Computed values

compound; symmetry; case; method; remark; result
zinc-blende InP; F-43m; Si on In's site next to a vacancy of P, charge +1, spin 1/2, about Cs symmetry, nucleus: P with 4 In at 2.55 to 2.57 Å, 6.27 Å from the atom with the most spin; PBEsol on HSE06 geometries; "the isotropic part lacks core polarization; in a test radical the isotropic part was over 25% off the all-electron value"; "isotropic ³¹P hyperfine coupling a 36.5 MHz; axial ³¹P hyperfine coupling b (A∥ = a + 2b) 6.63 MHz"
an N vacancy with added H near the interface of HfO2 on GaN(0001); -; 1.5 Å into the GaN from interface 1, the Ga face, (0001), of GaN against HfO2; r2SCAN meta-GGA; "one site in one model; one charge is only metastable; the passivant doesn't stay bonded at the defect; includes a wider rearrangement of the stack; its depth differs with its charge; the same calculation in HSE06 missed its lab check"; transition level above valence band of GaN (+2/+1) 2.87 eV
single Ag adatom at a close-packed step of V(110); -; -; transition-state theory on r2SCAN+rVV10 with PBEsol's prefactor; "this method missed its lab check on barriers; only a scale, as the barrier is under 3 kT"; "rate per path of hopping along the step's foot (250 °C) 9.3e+10 s⁻¹; rate per path of hopping along the step's foot (400 °C) 1.7e+11 s⁻¹"
Ta(CH3O)5(NH2)* → Ta(CH3O)5* + NH2* on TaN(10-11) (ε phase, N-term.); -; -; rev-vdW-DF2; this method puts whole depositions too far uphill; reaction energy (each species adsorbed separately) -2.05 eV
o-HfO2; Pca21; C_O-La_Hf, minimum-energy configuration at every charge state; HSE06 hybrid DFT; not checked against measurements; "relaxation volume (charge -1, Fermi level at the valence band top) 16.8 Å³; relaxation volume (charge -1, Fermi level at the conduction band bottom) 15.4 Å³; slope of the formation energy with tensile biaxial strain in the (001) plane (charge -1, Fermi level at the valence band top) -214 meV/%; slope of the formation energy with tensile strain under uniaxial stress along [100] (charge -1, Fermi level at the valence band top) -98 meV/%"
GaAs; F-43m; ordered Si-for-Ga substitution (1 per 8 Ga sites), Ga7SiAs8 (F-43m), uncharged cell, pure shear stress on (111) along [11-2], other stresses zero; r2SCAN meta-GGA; -; "volume change (at 21% shear strain) -2.2 %; volume change (at 24.5% shear strain) -2.7 %; volume change (at 28% shear strain) -3.2 %; volume change (at 31.5% shear strain) -3.8 %; volume change (at 35% shear strain) -4.5 %; volume change (at 38.5% shear strain) -5.2 %"
clean AlN(11-20); -; "reaction B(C2H5)3(g) → B(C2H5)2* + C2H5* (dissociative adsorption; B(C2H5)2 goes to the N atom and C2H5 to the Al atom) at two bonded surface atoms (bare Al and bare N), 1.07 nm² cell"; r2SCAN+rVV10; its k-points omit Γ, so the gap may be too wide; "highest occupied level of the slab (before the step, relative to vacuum) -6.06 eV; lowest unoccupied level of the slab (before the step, relative to vacuum) -2.03 eV"
pristine Ru(0001) slab; -; "band of the antisymmetric C-H stretch of CH3 bonded to N (the 2nd highest in wavenumber of 3 such; 7 modes per cell) at the reacting site after the step Ta(NMe2)5 → Ta(NMe2)4* + NMe2*, simulation cell of 1.0 nm²"; DFT (PBEsol); "another conformer than in r2SCAN+rVV10; the product may have lower forms"; mean length of the stretching bonds 1.111 Å